Computed values

| Compound | Case | Functional | Remark | Result |
|---|---|---|---|---|
| β-Si3N4(0001) surface terminated with 6.0 NH2 and 6.0 NH per nm² | band of the twist of NH2 bonded to two Si (mixed with the Mo-N stretch of N bonded to Mo and Si; Si-N stretch of N bonded to Mo and Si; one mode per cell) at the reacting site after the step N-MoF5* + N2H4 → N-MoF4(NHNH2)* + HF (earlier: MoF6 binds at N-H and loses F as HF; one surface proton had also moved), 1.5 nm² cell | PBEsol | not checked against measurements; the product may have lower forms; rough, from few k-points | IIR per cell (in-plane, x + y) 190 km/mol |
| α-cristobalite SiO2(101) surface with 4.9 single silanol groups per nm² | band of the antisymmetric deformation of CH3 bonded to Hf (2 modes per cell) at the reacting site after the step O-H* + Hf(MeCp)2Me(OMe) → O-Hf(MeCp)2Me* + MeOH, 1.6 nm² cell | PBEsol | not checked against measurements; the product may have lower forms; rough, from few k-points | IIR per cell (in-plane, x + y) 2.0 km/mol |
| hydroxylated monoclinic HfO2(001), with 7.6 bridging OH per nm² | band of the O-H stretch of hydrogen-bonded OH bonded to two Hf (one mode per cell) at the reacting site before the step O-H* + O-MoO2Cl* → (O)2MoO2* + HCl (earlier: MoO2Cl2 binds at O-H and loses Cl as HCl), 1.1 nm² cell | PBEsol | not checked against measurements; rough, from few k-points | IIR per cell (in-plane, x + y) 3300 km/mol |
| clean Si(001)-2×1, with its top two layers of Ge | band of the As-H stretch of AsH2 bonded to Ge (2 modes per cell) at the reacting site after the step AsH3(g) → AsH2* + H* (at the two atoms of one dimer (bare Ge and bare Ge)), 2.4 nm² cell | PBEsol | not checked against measurements; the product may have lower forms | IIR per cell (E ⊥ surface) 3.9 km/mol |
| pristine W(110) | band of the C-C stretch of CH3 bonded to C (mixed with the C-C stretch of C bonded to three C and Ru; the lower in wavenumber of 2 such; one mode per cell) at the reacting site after the step Ru(dmbd)(CO)3 → Ru(dmbd)(CO)2* + CO* (dmbd = 2,3-dimethylbutadiene), 1.1 nm² cell | rev-vdW-DF2 | not checked against measurements; the product may have lower forms | IIR per cell (E ⊥ surface) 1.2 km/mol |
| bare Ru(0001) | band of the skeletal bend at C bonded to O, two Ru and W (mixed with the skeletal bend at Ru bonded to C, O and 9 Ru; the 3rd highest in wavenumber of 3 such; one mode per cell) at the reacting site after the step W(CO)6 → W(CO)5* + CO*, 1.0 nm² cell | rev-vdW-DF2 | not checked against measurements; the product may have lower forms | IIR per cell (E ⊥ surface) 0.9 km/mol |
| pristine Mo(110) | band of the scissor of CH2 bonded to C and three Mo (one mode per cell) at the reacting site before the step Et* → CH2=CH2* + H* (earlier: Et is adsorbed alone), 1.1 nm² cell | r2SCAN+rVV10 | not checked against measurements | IIR per cell (E ⊥ surface) 1.1 km/mol |
| pristine Ir(111) | band of the C-H stretch of CH bonded to two C and Ru (the higher in wavenumber of 2 such; 6 modes per cell) at the reacting site after the step Ru(EtCp)2 → C14H17Ru* + H* (Ru(EtCp)2 dissociates at a C-H bond of an ethyl's CH3), 1.0 nm² cell | r2SCAN+rVV10 | not checked against measurements; the product may have lower forms | IIR per cell (E ⊥ surface) 6.7 km/mol |
| 2×1-reconstructed (100) face of germanium with each row consisting of identically oriented SH–Ge–Ge–H dimers | band of the Ge-S stretch of SH bonded to Ge (4 modes per cell), 1.3 nm² cell | rev-vdW-DF2 | not checked against measurements | IIR per cell (E ⊥ surface) 18 km/mol |
| AlN(10-10) with NH2 and H coadsorbed one per site on all first-layer Al and N atoms respectively | band of the less bonded N-H stretch of hydrogen-bonded NH2 bonded to Al (one mode per cell) at the reacting site after the step N-H* + HfCl4 → N-HfCl3* + HCl, 0.9 nm² cell | rev-vdW-DF2 | not checked against measurements; the product may have lower forms | IIR per cell (E ⊥ surface) 0.1 km/mol |
| OH-terminated amorphous InGaZnO4 (6.9 OH nm⁻²) | band of the bend of OH bonded to two Zn (the lower in wavenumber of 2 such; one mode per cell) at the reacting site before the step O-H* + Si(OEt)4 → O-Si(OEt)3* + EtOH, 1.2 nm² cell | PBEsol | not checked against measurements; one small patch, and a learned potential made the glass; less sure, as it couples to atoms that were held | IIR per cell (E ⊥ surface) 18 km/mol |